Simulation summary

Crystal, Symmetry, Case, Method, Remark, Result
monoclinic zirconium oxide, -, "pair made of a substitutional chlorine impurity at the oxygen site and a substitutional aluminum impurity at the zirconium site, charge -1, spin 1/2, on the O site with 3 Zr at a mean 2.09 Å, about C1 symmetry, nucleus: Zr with 7 O at 2.07 to 2.27 Å, 3.19 Å from the atom with the most spin", HSE06, -, integrated spin magnetization in the atom's Voronoi volume 0.176 electrons; integrated s spin density inside the atomic PAW sphere 0.013 electrons; net p-electron spin within the atom's projector augmented-wave sphere 0.001 electrons; d-orbital spin population in the atom's PAW sphere 0.122 electrons; f-projected spin magnetization within the atom's PAW sphere 0.001 electrons
monoclinic gallia, -, "pair made of a substitutional silicon impurity at the gallium site and a substitutional iron impurity at the gallium site, charge +1, spin 5/2, on the Ga site with 4 O at a mean 1.84 Å and the Ga site with 6 O at a mean 2.00 Å, about Cs symmetry, nucleus: O with 3 Ga at 1.87 to 2.09 Å and 1 Fe at 2.12 Å, 2.12 Å from the atom with the most spin, mean of 2 alike", PBEsol on HSE06 geometries, -, Fermi contact hyperfine coupling a_iso of ¹⁷O -9.93 MHz; uniaxial hyperfine constant b of the oxygen-17 nucleus (A∥ = a + 2b) -2.55 MHz; ¹⁷O quadrupolar coupling constant CQ -2.50 MHz; integrated spin magnetization in the atom's Voronoi volume 0.088 electrons
TiAl3, I4/mmm, Re on Ti's site, optB86b-vdW on r2SCAN geometries, not checked against measurements, "defect formation energy of dissolved Re, chemical potentials fixed by bulk Re and bulk Ti 0.58 eV"
H-terminated Si(100)-(2×1) (one H per dimer atom), -, "etch step H2O2(g) → H2O (near the surface, with no covalent bond to it) + O (on the site's neighbour Si and the site's own Si), with the surface's Si-Si (the named bond) parted (the first reaction of H2O2 near the Si-Si back bond of (*Si)2(*SiH)Si(OH)), 1.18 nm² cell", RPBE//r2SCAN+rVV10, r2SCAN+rVV10 missed its lab check on barriers; a lower path may exist; another bond may react more easily, intrinsic activation barrier (referenced to the adsorbed reactants) 0.93 eV; TS energy relative to isolated reactants 0.90 eV; reverse barrier 5.21 eV
α-cristobalite SiO2(101) with 4.9 single silanols per nm², -, "C atom (in C4H11HfO3; bonded to 3 H and C; one of 2 alike) of the adsorbed product of the step O-Hf(OEt)3* + H2O → O-Hf(OH)(OEt)2* + EtOH (earlier: Hf(OEt)4 monomer binds at O-H and loses OEt as EtOH), coverage 0.61 per nm²", r2SCAN ΔSCF on r2SCAN+rVV10 geometries, not checked against measurements; the product may have lower forms, core-level C 1s binding-energy shift (relative to C bonded to 3 H and C in gaseous Hf(OEt)4) -0.13 eV
"fully NH-covered TiN(111), with NH on the N sites that continue the bulk lattice", -, "N atom (in F2HN, which has no bond to the surface; bonded to H and 2 F; donating an H bond to N) of reacted NF3 (split into F2HN (with H from the slab, with no bond to the surface) and F (on Ti)), coverage 1.08 per nm²", r2SCAN ΔSCF on r2SCAN+rVV10 geometries, "not checked against measurements; an idealized termination; other products may be lower; a charge-transfer final state, so the main line may lie higher", "XPS chemical shift of N 1s vs. N bonded to 3 F in NF3(g) (adsorbate-free surface work function added) -9.25 eV; final-state (FS) term of the N 1s CLS (ref. N bound to 3 F in NF3 gas, adsorbate-free surface WF added) -4.24 eV"
alpha-aluminium oxide, -, "substitutional sodium impurity at the aluminum site, net spin 1 μB at charge -1 and 0 μB at charge -2", HISS, such values missed their lab check, "E_rel (q = -1, from the q = -2 geometry) 1.48 eV; mean number of phonons emitted (Huang–Rhys factor) on relaxing in charge state -1 from the charge -2 geometry 20; effective phonon energy ħΩ in charge state -1, along the -1/-2 configuration coordinate 66 meV; E_rel (q = -2, from the q = -1 geometry) 1.69 eV; mean number of phonons emitted (Huang–Rhys factor) on relaxing in charge state -2 from the charge -1 geometry 22; effective phonon energy ħΩ in charge state -2, along the -1/-2 configuration coordinate 71 meV"
HfO2, Pca21, "Ta on Hf's site, charge 0, spin 1/2, about C1 symmetry, nucleus: Ta with 7 O at 2.02 to 2.25 Å, part of the defect and with the most spin", r2SCAN on HSE06 geometries, "transition-metal guests' couplings missed their lab check; the electron may be partly the host's own; the orbital term is left out, and may be large; the isotropic part lacks core polarization; in a test radical the isotropic part was over 25% off the all-electron value", axial component b of the ¹⁸¹Ta hyperfine tensor (A∥ = A_iso + 2b) -65.9 MHz
normal As-As bond with an extra F atom near the Al2O3/GaAs(001) interface with As termination, -, "1.0 Å into the GaAs from interface 1, the upper As-terminated (001) face of GaAs against Al2O3", HSE06, one site in one model; the passivant doesn't stay bonded at the defect; the defect moves or rebonds away from this site; includes a wider rearrangement of the stack; not checked against measurements, "fluorine binding energy relative to the interstitial 8.9 Å inside GaAs, with the Fermi level at the valence band maximum of GaAs (positive if bound) 2.07 eV; binding energy (bound if positive) versus interstitial F at a depth of 8.9 Å in GaAs, Fermi energy at mid-gap of GaAs 2.41 eV; ΔEb (positive if bound) with respect to F_i 8.9 Å deep in the GaAs, EF = E_CBM(GaAs) 2.41 eV"
monolayer PtSe2 on a polar monolayer of α-In2Se3-type In2Te3, -, "2×2 on √3×√3 cells, rotated by 30°, the polar layer strained to fit, as the polar layer's dipole switches from away from PtSe2 to toward it", optB86b-vdW, not checked against measurements, change in the electrostatic potential step ΔV (vacuum above minus vacuum below) 1.602 V; shift of the PtSe2 conduction band minimum relative to that of the polar layer -0.913 eV; Δ[⟨φ⟩(PtSe2 atoms) − ⟨φ⟩(polar-layer atoms)] 0.761 V
gallium(III) phosphide, -, "substitutional ruthenium impurity at the gallium site, charge +1, no free-carrier scattering, 1e20 defects/cm³", HSE06 (partly with r2SCAN force constants) + T-matrix and Boltzmann transport, "the same calculation in r2SCAN missed its lab check on dopants that give free carriers; the defect's scattering is probably a little low; from a small supercell, whose images affect the defect strongly", avg. phonon-defect relaxation rate 1/τ_def (f = 0.5 THz) 0.0024 ns⁻¹; avg. phonon-defect relaxation rate 1/τ_def (f = 1 THz) 0.033 ns⁻¹; avg. phonon-defect relaxation rate 1/τ_def (f = 1.5 THz) 0.17 ns⁻¹; avg. phonon-defect relaxation rate 1/τ_def (f = 2 THz) 1.1 ns⁻¹; avg. phonon-defect relaxation rate 1/τ_def (f = 3 THz) 15 ns⁻¹
"hydroxylated bixbyite Y2O3(111), with 3.1 bridging OH per nm²", -, "C atom (in C5H7O2; bonded to O and 2 C; one of 2 alike) of reacted acetylacetone (enol) (split into C5H7O2 (on Y) and H (on O)), coverage 0.52 per nm²", HSE06 ΔSCF on r2SCAN+rVV10 geometries, "not checked against measurements; other products may be lower; less sure, as electrons probably drifted into a level that the hole pulls down", "ΔEB(C 1s) relative to C bonded to O and 2 C in the free Hacac molecule, C–O 1.25 Å, C–C 1.43–1.50 Å -1.61 eV"
In at the Σ5 (001) twist GB in fcc Rh, -, "substituting on the most compressed Rh site, one solute atom per 0.72 nm²", r2SCAN, this method missed its lab check, segregation energy relative to a substitutional site in bulk Rh (negative = favorable segregation) 0.12 eV
the reaction SiI2(CH3)2* → SiI2CH3* + CH3* on Cu(111), -, -, harmonic transition-state theory on r2SCAN+rVV10//rev-vdW-DF2, "the same calculation in rev-vdW-DF2 missed its lab check on barriers; the path may rise further; only an estimate, as no saddle converged; further bonds break past the saddle", log10(kf/s⁻¹) at 200 °C 4.0; log10(kf/s⁻¹) at 300 °C 5.7; log10(kf/s⁻¹) at 400 °C 7.0; log10 of the reactive uptake coefficient per gas-surface collision at T = 300 °C -2.8
reaction Ru(chd)(CO)3* → Ru(chd)(CO)2* + CO* on Ru(0001) precovered with 7.5 CO per nm², -, "1.59 nm² cell, chd: 1,3-cyclohexadiene", rev-vdW-DF2, this method missed its lab check on clean surfaces' barriers, reaction barrier measured from the adsorbed reactant 0.21 eV; TS energy vs. gas-phase reactant -3.18 eV; ΔETS relative to the clean surface (gas-phase reference for both) 0.35 eV
the gas-phase ligand exchange Ti(CH3)Cl3 + SiH2I2 → Ti(CH3)Cl2I + SiH2ClI, -, -, ωB97X-D3(BJ), -, entropy change of the reaction at 298 K and 1 bar 13.6 J/(mol K); ZPE correction to ΔH_rxn 0.5 kJ/mol
a-InZnO (In:Zn = 2:1), -, "O atom (bonded to 3 In at 2.06 to 2.14 Å), defect-free, quenched sample 8", HSE06 on r2SCAN geometries, such values missed their lab check; a learned potential made the glass, nuclear quadrupole coupling constant C_Q of ¹⁷O 5.17 MHz
β-PbF2(111), -, "reaction Pb* + F* + HNMe2(g) → Pb(NMe2)* + HF(g) at a top Pb atom (originally bonded to 7 F), 1.35 nm² cell", rev-vdW-DF2//r2SCAN+rVV10, not checked against measurements; may include a rearrangement of the surface, reaction energy ΔE for taking up the ligand 1.73 eV
a-GaZnO (Ga:Zn = 1:1), -, "O atom (bonded to 2 Ga and 2 Zn; to 2 Ga and 1 Zn without the defect; 3.81 Å from the defect) at an O vacancy (charge +2; the missing O was bonded to 1 Ga and 3 Zn; nearest metals Ga at 2.2 Å, Zn at 2.7 Å, Zn at 2.8 Å, Zn at 2.8 Å and Zn at 3.1 Å)", HSE06 on r2SCAN geometries, "such values missed their lab check; a learned potential made the glass; includes a lasting rearrangement of the glass; the sign means little, as η is near 1", nuclear quadrupole coupling constant C_Q of ¹⁷O 5.08 MHz
NiCl(a) → Ni(a) + Cl(a) dissociation step on the Al-terminated NiAl(100) facet, -, -, rev-vdW-DF2, this method missed its lab check, reaction barrier measured from the adsorbed reactant 0.32 eV
amorphous fluorinated silicon oxide (SiOF) with 7 at.% fluorine (simulation cell Si36F8O68), -, "reaction Si-F + H2S → Si-SH + HF of one molecule with one Si-F bond, at one 1.58 Å bond picked as typical, with the attacked Si bonded to F at 1.58, O at 1.61, O at 1.61 and O at 1.61 Å, and the leaving F to 1 Si", r2SCAN+rVV10, the glass is a bond-switching model, zero-point shift in the energy of the molecular precursor state at the bond (free gas and empty glass as reference) 0.11 eV; transition-state ΔZPE with respect to the free molecule and the bare glass 0.01 eV; ΔZPE of reaction (free gas + empty glass → reacted glass + gas-phase by-product) 0.03 eV
cleavage of the acetylacetonate ligand from adsorbed Al(C2H5)(acac) on Al/Ru-terminated RuAl(110) (both fragments remaining adsorbed), -, acac: acetylacetonate, RPBE//rev-vdW-DF2, DFT didn't follow the whole path, reaction barrier measured from the adsorbed reactant 0.79 eV
"GaN(10-10) terminated by one OH per top Ga and one H per top N, loaded with 1.0 HF/nm²", -, 0.99 nm² cell, r2SCAN+rVV10, "a rebuilt layer, which a real surface needn't reach", "⟨q_Bader⟩, added F, CN_Ga = 1 -0.77 e; mean F-Ga bond length for added fluorine bonded to 1 Ga 1.783 Å"
interstitial B near the interface of SiO2 on Si3N4, -, "1.1 Å into the amorphous Si3N4 from interface 2, bonded to 1 N + 2 O at charge +3, bonded to 1 N + 1 O + 1 Si at charge -1, Fermi level at the VBM of amorphous Si3N4, against α-rhombohedral B", r2SCAN, one site in one model; includes a wider rearrangement of the stack; its rebonding leaves an atom further out short of a bond; the defect moves or rebonds away from this site; not checked against measurements, defect formation energy E_f for q = +2 0.85 eV
first-order saddle point along the gas-phase silylation pathway from NiCl2 + Si2Cl6 to Ni(SiCl3)Cl + SiCl4, -, triplet path, ωB97X-D3(BJ), -, r(Ni–Cl) for the bond being broken 2.39 Å; Mayer bond order of the breaking Ni–Cl bond 0.44; breaking Si–Si bond length 2.74 Å; Si-Si Mayer bond order (breaking bond) 0.39; distance between the Ni and Si atoms of the bond being made 2.35 Å; Mayer bond order of the forming Ni-Si bond 0.56
reaction of Mo(OH)3Cl2 with H2O to form Mo(OH)4Cl and HCl in the gas phase, -, -, r2SCAN-D4//ωB97X-D3(BJ), the same calculation in ωB97M-V missed its lab check on transition metals' reaction enthalpies, molar reaction enthalpy ΔrH at T = 298 K 13.1 kJ/mol
"Mg/Sn co-doped zinc-blende GaN (16.7% Mg and 16.7% Sn, as fractions of cation sites)", -, "stress-free, one quasi-random Ga32Mg8Sn8N48 cell", LDA, not checked against measurements, ΔE relative to wurtzite 0.6 meV per formula unit
unsupported 3-cation-layer (100) slab cleaved from ferroelectric o-Hf0.5Zr0.5O2 (Pca21), -, "polar axis c, Hf and Zr in alternate planes, bare", one-shot HSE06 on r2SCAN+rVV10 orbitals and geometries, not checked against measurements; it may have no barrier to the lower form; only metastable; the k-mesh can miss a band edge, ionisation potential at the positive polar surface 7.94 eV; IP (P⁻ surface) 8.07 eV; EA (positive polar face) 2.98 eV; electron affinity (negative polarization face) 3.11 eV; theoretical band gap Eg (counting any surface states) 4.96 eV
BAs, F-43m, "cleavage on the (111) plane, cut between atomic planes 2.07 Å apart, with B outermost on one side and As on the other", r2SCAN, -, energy per unit area to pull the two half-crystals rigidly apart by 0.15 Å 0.159 J m-2; energy per unit area to pull the two half-crystals rigidly apart by 0.3 Å 0.521 J m-2; energy per unit area to pull the two half-crystals rigidly apart by 0.45 Å 0.971 J m-2; energy per unit area to pull the two half-crystals rigidly apart by 0.54 Å 1.255 J m-2; energy per unit area to pull the two half-crystals rigidly apart by 0.6 Å 1.445 J m-2; energy per unit area to pull the two half-crystals rigidly apart by 0.8 Å 2.062 J m-2
hafnium metal, P63/mmc, substitutional bismuth dopant, r2SCAN, not checked against measurements, solution energy of Bi relative to bulk Bi -0.06 eV
amorphous 3:1:1 indium-gallium-zinc oxide, -, "In atom (bonded to 6 O; 3.49 Å from the defect) at an O vacancy holding one H (charge +1; as H on metal; the missing O was bonded to 1 In and 2 Ga; nearest metals Ga at 1.9 Å, Ga at 2.2 Å, In at 2.8 Å, In at 3.4 Å and In at 3.5 Å)", HSE06 on r2SCAN geometries, "such values missed their lab check, which had only other elements; a learned potential made the glass", quadrupole coupling constant C_Q of ¹¹⁵In 170 MHz
isolated P adatom on the bare AlN(10-10) surface, -, -, r2SCAN+rVV10, not checked against measurements, "E_ads (vs. isolated atom, negative = bound) -2.868 eV"